Simulation summary

r²SCAN+U gives Co3PtO6 (space group R3, rhombohedral) a net magnetization of 0.50 μB per atom.